Computed values

Na5Sm4Si4O16F (No. 82); r²SCAN (remark: signs depend on the cell's orientation); r63^ion 0.28 pm/V; r41^ion 0.22 pm/V; r51^ion -0.06 pm/V; r13^ion -0.13 pm/V
MgAlON (Pca21); r²SCAN (remark: signs depend on the cell's orientation); r33^ion -1.74 pm/V; r23^ion 0.84 pm/V; r13^ion 0.92 pm/V; r42^ion 0.64 pm/V; r51^ion 0.66 pm/V
GeAs4Se8 (No. 216); r2SCAN and r2SCAN+rVV10 (remark: signs depend on the cell's orientation); r41^ion 1.30 pm/V
SrGeOSe2 (No. 19); r²SCAN (remark: signs depend on the cell's orientation); r63^ion 0.74 pm/V; r41^ion 0.64 pm/V; r52^ion 0.09 pm/V
AgGeBO4 (I-4); r²SCAN (remark: signs depend on the cell's orientation); r13^ion -0.19 pm/V; r51^ion -0.13 pm/V; r63^ion 0.55 pm/V; r41^ion -0.07 pm/V
lithium cadmium borate (No. 174); r²SCAN (remark: signs depend on the cell's orientation); r11^ion -0.29 pm/V; r22^ion -0.55 pm/V
Cu2SiS3 (No. 36); r²SCAN (remark: signs depend on the cell's orientation); r51^ion 0.71 pm/V; r33^ion -0.88 pm/V; r13^ion 0.08 pm/V; r42^ion 0.63 pm/V; r23^ion 0.00 pm/V
AgZnGaS3 (No. 8); r²SCAN (remark: signs depend on the cell's orientation); r11^ion 1.35 pm/V; r33^ion -0.28 pm/V; r31^ion -0.60 pm/V; r53^ion -0.50 pm/V; r51^ion -0.41 pm/V; r13^ion -0.22 pm/V